First-principles data

| formula | symmetry | system | theory | remark | result |
|---|---|---|---|---|---|
| palladium | Fm-3m | - | LDA (VWN) | doubtful | mean density of states in a window of roughly ±0.4 eV centred on EF 1.683 states/eV per atom |
| Y4Ge3 | I-43d | - | DFT-PBEsol | - | mean density of states in a window of roughly ±0.4 eV centred on EF 0.425 states/eV per atom |
| Zr2CN | R-3m | chlorine incorporated on the nitrogen sublattice (Cl(N)), substituted fraction x = 1/7 | DFT-r2SCAN | - | mean density of states in a window of roughly ±0.4 eV centred on EF 0.255 states/eV per atom |
| Si8Ge7C | F-43m | - | GFN1-xTB (tight binding) | - | mean density of states in a window of roughly ±0.4 eV centred on EF 0.178 states/eV per atom; excess enthalpy over a mechanical mixture of F-43m SiC and F-43m SiGe 90.61 meV per atom |
| TiNbW2Al12 | I4/mmm | - | DFT-PBEsol | - | mean density of states in a window of roughly ±0.4 eV centred on EF 0.322 states/eV per atom |
| β-strontium disilicide | I41/amd | lanthanum incorporated on the strontium sublattice (La(Sr)), substituted fraction x = 1/10 | TPSS | - | mean density of states in a window of roughly ±0.4 eV centred on EF 0.281 states/eV per atom |
| beta-molybdenum digermanide | I4/mmm | gallium incorporated on the germanium sublattice (Ga(Ge)), substituted fraction x = 1/18 | DFT-PBE | - | mean density of states in a window of roughly ±0.4 eV centred on EF 0.281 states/eV per atom |
| Hf3Zr | Pmm2 | Nb substituting for Zr, 25% Nb | DFT-PBE | - | mean density of states in a window of roughly ±0.4 eV centred on EF 1.003 states/eV per atom |
| Ti2InC MAX phase | - | neutral missing carbon atom (v(C)), supercell of 32 atoms | DFT-r2SCAN | - | mean density of states in a window of roughly ±0.4 eV centred on EF 0.427 states/eV per atom |
| InGaPSb | P3m1 | - | DFT (LDA) | - | mean density of states in a window of roughly ±0.4 eV centred on EF 0.179 states/eV per atom |
| Si3C | P3m1 | neutral missing silicon atom (v(Si)) (site 8 of 9), supercell of 36 atoms | rSCAN | - | mean density of states in a window of roughly ±0.4 eV centred on EF 0.140 states/eV per atom |
| TiPdSi2 | Pmn21 | neutral antisite palladium on the titanium sublattice (Pd(Ti)), supercell of 32 atoms | DFT-r2SCAN | - | mean density of states in a window of roughly ±0.4 eV centred on EF 0.383 states/eV per atom |
| ZrMoS4 | P-6m2 | niobium incorporated on the molybdenum sublattice (Nb(Mo)), 11.1% Nb substitution | PBE+D3(BJ) | - | mean density of states in a window of roughly ±0.4 eV centred on EF 0.243 states/eV per atom |
| IrAgSi2 | Pmn21 | - | DFT-PBEsol | - | mean density of states in a window of roughly ±0.4 eV centred on EF 0.352 states/eV per atom |
| BaAl4 | I4/mmm | neutral missing aluminum atom (v(Al)) (5-fold site), supercell of 45 atoms | DFT-r2SCAN | - | mean density of states in a window of roughly ±0.4 eV centred on EF 0.291 states/eV per atom |
| Bi3Sb3Se4S2 | P3m1 | neutral Sb vacancy (site 3 of 3), 36-atom cell | r2SCAN+D3(BJ) | - | mean density of states in a window of roughly ±0.4 eV centred on EF 0.256 states/eV per atom |
| TaMoSe4 | P-6m2 | neutral H interstitial, 24-atom cell | r2SCAN+rVV10 | - | mean density of states in a window of roughly ±0.4 eV centred on EF 0.247 states/eV per atom |
| CrB-type CaSi | Cmcm | neutral O interstitial, 32-atom cell | DFT-PBEsol | - | mean density of states in a window of roughly ±0.4 eV centred on EF 0.391 states/eV per atom |
| TaW2MoSe8 | Pmm2 | - | DFT-PBE | doubtful | mean density of states in a window of roughly ±0.4 eV centred on EF 0.256 states/eV per atom |
| TiMo2SiC4 | P3m1 | tantalum incorporated on the molybdenum sublattice (Ta(Mo)) (site 4 of 4), 25% Ta substitution | DFT-r2SCAN | - | mean density of states in a window of roughly ±0.4 eV centred on EF 0.452 states/eV per atom |
| Hf2TiC3 | Immm | - | WC | - | mean density of states in a window of roughly ±0.4 eV centred on EF 0.158 states/eV per atom |
| TaWSSe3 | P3m1 | - | PBE+D3(BJ) | doubtful | mean density of states in a window of roughly ±0.4 eV centred on EF 0.351 states/eV per atom |
| Co2NiAgAl4 | Pmmm | - | revPBE | - | mean density of states in a window of roughly ±0.4 eV centred on EF 0.445 states/eV per atom; spin polarisation near the Fermi level -0.10 %; highest spin moment of any atom 0.554 Bohr magnetons |
| InBNSb | P3m1 | silicon incorporated on the boron sublattice (Si(B)), substituted fraction x = 1/9 | DFT-PBEsol | - | mean density of states in a window of roughly ±0.4 eV centred on EF 0.166 states/eV per atom |
| YCd2Si2 | P-3m1 | - | DFT-r2SCAN | - | mean density of states in a window of roughly ±0.4 eV centred on EF 0.341 states/eV per atom |
| WRuN | P4/nmm | carbon incorporated on the nitrogen sublattice (C(N)), 25% C substitution | revTPSS | - | mean density of states in a window of roughly ±0.4 eV centred on EF 0.629 states/eV per atom |
| HfTiGeSi3 | C2 | antimony incorporated on the germanium sublattice (Sb(Ge)), 25% Sb substitution | DFT-PBEsol | - | mean density of states in a window of roughly ±0.4 eV centred on EF 0.311 states/eV per atom |
| ScNbH2 | Pmmm | - | DFT-PBE | - | mean density of states in a window of roughly ±0.4 eV centred on EF 0.448 states/eV per atom |
| V2TaMoSi4 | Pmm2 | zirconium incorporated on the vanadium sublattice (Zr(V)) (next to 6 Si, 4 Ta and 2 V), 12.5% Zr substitution | DFT-PBE | - | mean density of states in a window of roughly ±0.4 eV centred on EF 0.615 states/eV per atom |
| L12 MnPt3 | Pm-3m | gold incorporated on the manganese sublattice (Au(Mn)), substituted fraction x = 1/8 | DFT-PBEsol | - | mean density of states in a window of roughly ±0.4 eV centred on EF 0.893 states/eV per atom; spin polarisation near the Fermi level 26.25 %; total spin moment per cell 29.18 Bohr magnetons; highest spin moment of any atom 3.816 Bohr magnetons |
| cobalt distannide | I4/mcm | bismuth incorporated on the tin sublattice (Bi(Sn)), substituted fraction x = 1/16 | DFT-PBE | - | mean density of states in a window of roughly ±0.4 eV centred on EF 0.551 states/eV per atom |
| rock-salt hafnium carbide | Fm-3m | - | DFT (LDA) | - | mean density of states in a window of roughly ±0.4 eV centred on EF 0.143 states/eV per atom |